Calculated properties

Compound & Space group & Case & Functional & Remark & Result \\
\hline
clean Ru(0001) & - & O atom (in CO; bonded to C; one of 2 alike) of reacted Cr(CO)6 (split into C4CrO4 (on Ru) and 2 × CO (on Ru)), surface coverage 0.99 nm⁻² & r²SCAN+rVV10 & other products may be lower & O–C bond length 1.19 angstrom; vertical distance above the highest heavy atom of the adsorbate-free surface 2.5 angstrom \\
monoclinic HfO₂ & - & ruthenium-on-hafnium substitution, total magnetic moment 2 μB for q = 0 and 1 μB for q = -1 & DD-r²SCAN & the host also self-traps holes; such values missed their lab check & luminescence band width at 0 K for capture of a hole by the defect with charge -1 0.52 eV \\
Si(111)–SiO₂ interface & - & O vacancy (charge 0; 3.8 Å into the amorphous SiO2 from the interface; nearest its centre are Si at 1.4 Å, Si at 1.4 Å and O at 2.4 Å) in a stack & PBEsol on HSE06 geometries & atoms' shifts narrowly missed their lab check; one small model of the interface & defect-induced initial-state Si 2p core-level shift for one atom 4.0 Å from the defect center 0.05 eV \\
gaseous ZrCpBr2 & - & name: dibromo(cyclopentadienyl)zirconium & ωB97M-V without VV10//ωB97X-D3(BJ) & not checked against measurements & static isotropic electronic polarizability α_iso 20.1 Å3 \\
Co & P6₃/mmc & interstitial C at the basal ⟨a⟩ edge dislocation, b = 1/3⟨11-20⟩, ξ ∥ ⟨1-100⟩, gliding on (0001), periodic images of the defect 8.7 Å apart along the line & RPBE & - & nearest-neighbor distance of C at the dislocation core 1.86 angstrom; Löwdin atomic charge of C at the dislocation core -0.99 e; Hirshfeld magnetic moment of C at the dislocation core 0.08 μB; distance of the lowest-energy site from the dislocation core centre 3.7 angstrom; excess Voronoi volume of its most stable site in the clean dislocation core 5.1 % \\
amorphous indium gallium zinc oxide with an atomic ratio of In:Ga:Zn = 1:1:4 & - & O atom (bonded to 1 In and 3 Zn at 1.98 to 2.12 Å), quenched sample no. 4, free of defects & r2SCAN & such values missed their lab check; a learned potential made the glass; the sign means little, as η is near 1 & C_Q (e²qQ/h) of ¹⁷O 1.56 MHz; η_Q 0.97 \\
Si(001)–HfO₂ interface & - & Hf atom (bonded to 5 O at 1.99 to 2.25 Å; 2.0 Å from the defect's centre; 2.7 Å into the amorphous HfO2 from the interface) at an O vacancy (charge 0; 4.2 Å into the amorphous HfO2 from the interface) in a stack & PBEsol ΔSCF on HSE06 geometries & atoms' shifts narrowly missed their lab check; one small model of the interface; the frozen core made Hf's shifts 21% too large in test molecules & core-level shift (CLS) of Hf 4f from its mean binding energy inside the pristine (defect-free) amorphous HfO₂ -0.46 eV; initial-state contribution to the Hf 4f core-level shift relative to the mean line position inside defect-free amorphous HfO₂ 0.09 eV; Hf 4f final-state shift, referenced to the mean peak position in the interior of the pristine amorphous HfO₂ -0.55 eV \\
tetragonal (P42/nmc) ZrO2 with B on 6.25% of the cation sites and compensating vacancies on 1.56% of the O sites & - & stress-free, one quasi-random Zr30B2O63 cell & r²SCAN+rVV10 & the tetragonal cell is distorted, and is tetragonal only on average & Q_Bader(B), mean 2.43 e; Q_Bader(Zr), mean 2.69 e; Q_Bader(O), mean -1.36 e \\
Mo adatom at a close-packed Ir(100) step & - & - & transition-state theory on r²SCAN+rVV10 & this method missed its lab check on barriers & downhill hop rate across the step edge, per path, 25 °C 5.8e-18 s⁻¹; downhill hop rate across the step edge, per path, 100 °C 5.8e-12 s⁻¹; downhill hop rate across the step edge, per path, 250 °C 4e-05 s⁻¹; downhill hop rate across the step edge, per path, 400 °C 0.25 s⁻¹ \\
(101) surface of α-cristobalite SiO₂ with a single-silanol density of 4.9 nm⁻² & - & O atom (in C8H21HfO4; bonded to C and Hf; one of 3 alike) of reacted Hf(OEt)4 (turned into C8H21HfO4 (with H from the slab, on O)), surface coverage 0.61 nm⁻² & PBEsol ΔSCF on r²SCAN+rVV10 geometries & its lab check passed, but had no case like this; other products may be lower & O 1s binding energy (referenced to the vacuum level of the adsorbate-free surface, calibrated to one measured line) 536.28 eV; ΔE_B(O 1s) relative to the substrate line -1.67 eV \\
surface reaction CH₂N_ads → CH₂_ads + N_ads on NiSi(111), Ni/Si termination & - & - & rev-vdW-DF2 & not checked against measurements & energy of reaction with all species adsorbed separately -0.09 eV \\
RuLuGe & Pnma & at the r2SCAN equilibrium geometry, lattice constants ordered b < a < c & HSE06 & - & ballistic conductance per unit area across the (111) plane 0.555 ×10¹⁵ S/m² \\
Nb(110) with 3.3×10¹⁴ F/cm² on its terrace & - & etch step *NbF2 + *F → NbF3(g) (the Nb is an adatom, and takes F from the terrace), periodic surface cell, 1.23 nm² in area & r²SCAN+rVV10 & - & interatomic Nb-F distance in the activated complex (bond made by the reaction) 2.17 angstrom; length of the shortest of 3 scissile Nb-F bonds in the transition-state geometry 2.19 angstrom; length of the longest of 3 scissile Nb-F bonds in the transition-state geometry 3.40 angstrom; lower bound on the imaginary frequency of the transition state 82 1/cm \\
zinc blende GaSb & F-43m & manganese-on-gallium substitution, under the most favourable growth conditions for the dopant, Δμ_Mn = -0.38 eV and Δμ_Ga = -0.19 eV relative to the elemental phases & r²SCAN+rVV10 with HSE06 band edges & an unsure finite-size correction; not checked against measurements & defect formation energy ΔH_D,q (q = 0, E_F = E_V) 1.02 eV; defect formation energy ΔH_D,q (q = -1, E_F = E_V) 1.14 eV; defect formation energy at mid-gap 0.70 eV \\
tetragonal (P42/nmc) Hf0.5Zr0.5O2 with Ca on 6.25% of the cation sites and compensating vacancies on 3.12% of the O sites & - & clamped to the polar phase's (001) plane at +2% biaxial strain, in its own lowest orientation, one quasi-random Hf15Zr15Ca2O62 cell & PBEsol & the same calculation in r2SCAN+rVV10 missed its lab check; the tetragonal cell is distorted, and is tetragonal only on average & direction-averaged clamped-strain static permittivity 34.6; static permittivity normal to the film at fixed strain, with its fourfold axis in the film's plane 41.4; lowest eigenvalue of the clamped static dielectric tensor 26.3; intermediate principal value of the clamped static dielectric tensor 32.7; largest principal static ε_r at constant strain 44.9 \\
gaseous V(NEtMe)4⁺ & - & cation of: tetrakis(ethylmethylamido)vanadium & ωB97M-V//ωB97X-D3(BJ) & - & ground-state multiplicity 1 \\
amorphous phase of InGaZnO₄ (3 K/ps quench) & - & Ga atom (bonded to 4 O at 1.84 to 1.88 Å), quenched sample no. 3, free of defects & r2SCAN & such values missed their lab check; a learned potential made the glass & ⁷¹Ga quadrupolar coupling constant C_Q 7.3 MHz; η_Q 0.47 \\
clean In₂O₃(111), bixbyite (D5_3) structure & - & reaction In* + 3 HCl(g) + THF(g) → In vacancy holding 3 H + InCl3(THF)(g) at a top In atom (originally bonded to 5 O), periodic surface cell, 1.78 nm² in area & HSE06-D3(BJ)//r²SCAN+rVV10 & not checked against measurements; the last uptake includes an O atom's return to its site & energy of the overall reaction per atom removed -2.54 eV \\
the gas-phase reaction SeMeEt → SeMe + Et & - & - & PBE0-D3(BJ) & - & d(Se-C) to the leaving ligand in the reactant 1.951 angstrom; cumulative Wiberg-Mayer bond order of the leaving ligand to the remaining fragment 0.99; relaxed force constant of the bond that breaks 249 N/m; Bader fragment charge of the leaving ligand before dissociation -0.07 e; non-ZPE-corrected dissociation energy to fragments in their unrelaxed geometries 306 kJ mol⁻¹ \\
reaction RuHF₂(g) + e⁻ → RuF₂⁺(g) + H⁻(g) + e⁻ & - & - & CCSD(T)//ωB97X-D3(BJ) & not checked against measurements & thermochemical threshold at 0 K 12.08 eV \\
interstitial O in amorphous In-Ga-Zn-O with an In:Ga:Zn atomic ratio of 2:3:1 & - & at a site where it rests at charge 0 as a peroxide ion, with O bonded to Ga at 1.94 Å, In at 2.25 Å, Ga at 2.29 Å, and O bonded to In at 2.21 Å, In at 2.35 Å & r2SCAN & a learned potential made the glass; not checked against measurements, and a related check on crystals missed; one site in one model & ε(0/2−) − E_v 0.49 eV \\
the aqueous cleavage of the Si-O bond of Si(CH3)-O at a corner of the cage Si4O6, whose other corners bear H (a cluster model of a low-k organosilicate) by water & - & 3 further explicit waters, in pure water, direct path with no adduct & PBE0-D3(BJ)/SMD//B3LYP-D4 & this method missed its lab check; the change with temperature is unreliable & log10 of the reaction rate per bond in 1/s from the Eyring equation for pure water at 80 °C -0.4; log10 of the reaction rate per bond in 1/s from the Eyring equation for pure water at 160 °C 0.3 \\
W adatom on Si-terminated W5Si3-type W5Si3(101) & - & most stable rearrangement of the surface atoms found with 1×1 periodicity & RPBE & not checked against measurements; its lowest form is W on Si's site plus Si adatom; uses lower magnetic states in which it wasn't relaxed & effective formation energy at 300 °C relative to the stoichiometric bulk crystal 0.31 eV \\
magnesium solute at the Σ3[1-10](112) symmetrical tilt grain boundary in body-centered cubic molybdenum & - & 1 solute atom per 0.73 nm² & r2SCAN & only its sign was checked against measurements & solute-induced change in the work of separation per solute atom in the Rice-Wang model, solute staying where cleavage leaves it (negative = embrittling) -1.41 eV; Δ(2γ_int), solute left at its as-cleaved site -0.31 J m⁻² \\
monoclinic ZrO2 & P21/c & interstitial K, in the growth that favours it most, with chemical potentials relative to the elements of -0.01 eV for K & r²SCAN with HSE06 band edges + a polaron self-interaction correction & a lower state may be missing; not checked against measurements & defect formation energy ΔH_D,q (q = 0, E_F = E_V) 5.60 eV \\
AlN (wurtzite), Sc content 16.7% of cation sites & - & biaxially strained (+3%) (0001) film, single Al₄₀Sc₈N₄₈ SQS, coherent polarization reversal through the layered hexagonal phase & r²SCAN+rVV10 & - & volume per cation at the transition state 20.02 Å3; lattice parameter ratio c/a of the transition-state structure 1.316; calculated E_g (at the transition state) 2.42 eV \\
the aqueous equilibrium [Al(H2O)6]³⁺ + NO3⁻ ⇌ [Al(NO3)(H2O)5]²⁺ + H2O & - & ligand, in any protonation state: nitrate & ωB97M-V/SMD//B3LYP-D4 with no outer waters & this method missed its lab check; the method's mean absolute error on like measurements is 8.1 log units & log10 K_assoc at T = 25 °C 2.5; standard Gibbs free energy of reaction at 25 °C -14.1 kJ mol⁻¹ \\
single N-for-O substitution in an amorphous oxide with cation composition In:Ga:Zn = 5:1:3 & - & parent site O, CN = 3: Zn (1.99 Å), In (2.05 Å), In (2.09 Å) & r2SCAN & a learned potential made the glass; not checked against measurements, and a related check on crystals missed; a single hole may be bound too weakly; one site in one model & E_c − ε(+/0) 1.03 eV; ε(+/0) − E_v 0.05 eV \\
(0001) facet of LaF₃ & - & reaction La* + 3 F* + 3 C2H6(g) → La vacancy + La(C2H5)3(g) + 3 HF(g) at a top La atom (originally bonded to 9 F), periodic surface cell, 1.33 nm² in area & r²SCAN+rVV10 & this method missed its lab check on which materials etch & energy of the overall reaction per atom removed 14.64 eV \\
O in place of one Co atom 0.9 Å below the Co/Si-terminated CoSi(100) surface & - & O relaxes off the site & rev-vdW-DF2 & this method missed its lab check on pure metals; the clean slab may be magnetic & substitution energy E_sub with μ_O = E(H₂O) − E(H₂) in the gas phase and μ_Co from FM bulk Co 0.50 eV \\
amorphous Si₃N₄ with F and NH surface densities of 4.3 and 4.3 nm⁻², respectively & - & etch step (*N)3SiF + CHF3(g) → (*N)2SiF2 + *N(CHF2) (CHF3 breaking the Si-N back bond), attack on the 1.73 Å bond of the Si with pre-reaction bonds to F (1.58 Å) and N (1.73, 1.77, 1.80 Å), in a cell of 1.16 nm² & r²SCAN+rVV10 & one patch of a glass that a learned potential made; one site of one small amorphous model; the surface is metastable, as it has a lower form & slab valence band maximum (VBM) including surface states, relative to vacuum, before reaction -6.24 eV; slab conduction band minimum (CBM) including surface states, relative to vacuum, before reaction -2.20 eV; dipole change Δμ per cell along the outward surface normal (TS minus starting surface) 0.39 e Å; Hirshfeld partial charge on the reacting nitrogen in the transition state -0.34 e \\
amorphous Al2O3 with 7.2 OH per nm² & - & reaction [C4H9O3P]H* + Ru(EtCp)2 → [C4H9O3P]Ru(EtCp)* + EtCpH (Ru(EtCp)2 = bis(ethylcyclopentadienyl)ruthenium) at a full inhibitor layer of butylphosphonic acid (bound by BuPO3H2 + OH* → PC4H10O3* + H2O; 5.4 per nm²), 1.11 nm² cell & HSE06-D3(BJ)//r²SCAN+rVV10 & not checked against measurements; one patch of a glass that a learned potential made; the reference layer relaxed to a lower form; the separated products may be too high; the slab has a lower form & reaction energy to the fully separated products, referenced to the separated reactants 2.82 eV \\